{"formula": "Ge diffusion along the Σ5 (210)[001] symmetric tilt grain boundary in fcc Rh", "xc": "RPBE", "remark": "the same calculation in r2SCAN missed its lab check", "segregation energy relative to the most stable site in bulk Rh (negative = favourable) [eV]": -0.77}